formula & symmetry & case & method & result \\
\hline
La$_6$In$_2$O & Fm$\bar{3}$m & neutral lanthanum antisite on the indium site (La$_\text{In}$), calculated in a cell of 36 atoms & MS1 & mean density of states in a window of roughly ±0.4 eV centred on E$_F$ 1.094 states/eV per atom \\
CrPdAu2 & P4/mmm & neutral Pd vacancy, 32-atom cell & r²SCAN & mean density of states in a window of roughly ±0.4 eV centred on E$_F$ 0.583 states/eV per atom; spin polarization near E$_F$ 72.42 %; total spin moment per cell 34.11 Bohr magnetons; largest on-site spin moment 3.849 Bohr magnetons \\
LaSi & Cmcm & - & LDA & mean density of states in a window of roughly ±0.4 eV centred on E$_F$ 0.675 states/eV per atom \\
Ba$_2$MgPd$_4$In$_3$ & P$\bar{4}$m2 & - & r2SCAN+D3(BJ) & mean density of states in a window of roughly ±0.4 eV centred on E$_F$ 0.504 states/eV per atom \\
CoTeS2 & R-3m & P substituting for S, 25% P & r²SCAN & mean density of states in a window of roughly ±0.4 eV centred on E$_F$ 0.523 states/eV per atom \\
T′-La$_4$Ni$_3$O$_8$ & - & substitutional sulfur impurity at the nickel site (S$_\text{Ni}$) (site 2 of 2), 1 of 6 replaced & PBEsol & mean density of states in a window of roughly ±0.4 eV centred on E$_F$ 0.233 states/eV per atom; spin polarization near E$_F$ -32.42 %; total spin moment per cell 2.182 Bohr magnetons; largest on-site spin moment 0.404 Bohr magnetons \\
PtNi$_5$Al$_6$ & Pmmm & neutral aluminum vacancy (V$_\text{Al}$) (next to 6 Al and 8 Ni), calculated in a cell of 24 atoms & SOGGA11 & mean density of states in a window of roughly ±0.4 eV centred on E$_F$ 0.518 states/eV per atom \\
TiB & Pnma & substitutional bromine impurity at the boron site (Br$_\text{B}$), 1 of 16 replaced & HSE06 & mean density of states in a window of roughly ±0.4 eV centred on E$_F$ 0.345 states/eV per atom \\
MoSiC$_2$ & R3m & neutral molybdenum interstitial (Mo$_\text{i}$), calculated in a cell of 32 atoms & r²SCAN & mean density of states in a window of roughly ±0.4 eV centred on E$_F$ 0.279 states/eV per atom \\
AlTaNbW5 & Pm & - & AM05 & mean density of states in a window of roughly ±0.4 eV centred on E$_F$ 0.647 states/eV per atom \\
RuNiAl12 & Amm2 & neutral Ru interstitial, 28-atom cell & LDA & mean density of states in a window of roughly ±0.4 eV centred on E$_F$ 0.388 states/eV per atom \\
LaTa$_4$O$_{12}$ & Im$\bar{3}$m & substitutional antimony impurity at the tantalum site (Sb$_\text{Ta}$), 1 of 8 replaced & r2SCAN+SOC & mean density of states in a window of roughly ±0.4 eV centred on E$_F$ 0.374 states/eV per atom \\
Ti$_2$RuPt$_5$ & Pbam & neutral titanium vacancy (V$_\text{Ti}$), calculated in a cell of 32 atoms & HSEsol & mean density of states in a window of roughly ±0.4 eV centred on E$_F$ 0.457 states/eV per atom \\
LaIr4B4 & P42/n & neutral H interstitial, 36-atom cell & HISS & mean density of states in a window of roughly ±0.4 eV centred on E$_F$ 0.196 states/eV per atom \\
WPd5Cu4 & P4/mmm & neutral Cu vacancy (site 2 of 2), 40-atom cell & BEEF-vdW & mean density of states in a window of roughly ±0.4 eV centred on E$_F$ 0.753 states/eV per atom \\
Hf2TiSnTe5S3 & Pm & - & SOGGA & mean density of states in a window of roughly ±0.4 eV centred on E$_F$ 0.357 states/eV per atom \\